{"formula": "Mo5V", "sg": "Cmmm", "xc": "r²SCAN+rVV10", "D(E) averaged from about 0.2 eV below to about 0.2 eV above EF [states/eV per atom]": 0.497}
{"formula": "Hf2Mo", "sg": "Cmcm", "xc": "rev-vdW-DF2", "D(E) averaged from about 0.2 eV below to about 0.2 eV above EF [states/eV per atom]": 1.044}
{"formula": "CuSnZr", "sg": "P63mc", "case": "(0001) plane strained biaxially by +0.5%", "xc": "SCAN", "D(E) averaged from about 0.2 eV below to about 0.2 eV above EF [states/eV per atom]": 0.324}
{"formula": "TaMo4", "sg": "I4/m", "xc": "OFR2", "D(E) averaged from about 0.2 eV below to about 0.2 eV above EF [states/eV per atom]": 0.477}
{"formula": "C4Si2TaW", "sg": "P3m1", "xc": "AM05", "D(E) averaged from about 0.2 eV below to about 0.2 eV above EF [states/eV per atom]": 0.307}
{"formula": "AuGa3Ni4", "sg": "P4/mmm", "xc": "rev-vdW-DF2", "D(E) averaged from about 0.2 eV below to about 0.2 eV above EF [states/eV per atom]": 0.561}
{"formula": "Pd5AlGe", "sg": "P4/mmm", "case": "on the lattice of Pd5SnGe", "xc": "optB88-vdW", "D(E) averaged from about 0.2 eV below to about 0.2 eV above EF [states/eV per atom]": 0.346}
{"formula": "AuC2SnV4", "sg": "P-6m2", "xc": "HSE06", "D(E) averaged from about 0.2 eV below to about 0.2 eV above EF [states/eV per atom]": 0.476}
{"formula": "AlGaLa", "sg": "C2/m", "xc": "HSE06", "D(E) averaged from about 0.2 eV below to about 0.2 eV above EF [states/eV per atom]": 0.375}
{"formula": "AuCo2MnN", "sg": "P4/mmm", "xc": "HSE06", "D(E) averaged from about 0.2 eV below to about 0.2 eV above EF [states/eV per atom]": 0.166, "spin polarisation in the vicinity of the Fermi level [%]": -27.79, "maximum spin magnetic moment on a single atom [μB]": 3.663}
{"formula": "Hf3Sn", "sg": "Pm-3n", "case": "on the lattice of Nb3Sn", "xc": "SCAN+rVV10", "D(E) averaged from about 0.2 eV below to about 0.2 eV above EF [states/eV per atom]": 0.997}
{"formula": "ThCr2Si2-type Co2ScSi2", "xc": "SCAN", "D(E) averaged from about 0.2 eV below to about 0.2 eV above EF [states/eV per atom]": 0.391}
{"formula": "S2Te2WZr", "sg": "P3m1", "case": "external pressure of 2 GPa", "xc": "rVV10", "D(E) averaged from about 0.2 eV below to about 0.2 eV above EF [states/eV per atom]": 0.478}
{"formula": "AsScSr", "sg": "P4/nmm", "xc": "LAK", "D(E) averaged from about 0.2 eV below to about 0.2 eV above EF [states/eV per atom]": 0.639}
{"formula": "LaPt2TiZn", "sg": "I-4m2", "case": "ε_biax = +2.25% in the (100) plane, all other strains zero", "xc": "HSE06", "D(E) averaged from about 0.2 eV below to about 0.2 eV above EF [states/eV per atom]": 0.741, "strain energy per atom [meV/atom]": 15.39, "average in-plane normal stress (+ tensile, − compressive) [GPa]": 5.242}
{"formula": "CdNi4Sc", "sg": "F-43m", "case": "constrained to the ScNi4Zn lattice", "xc": "HSE06", "D(E) averaged from about 0.2 eV below to about 0.2 eV above EF [states/eV per atom]": 0.384}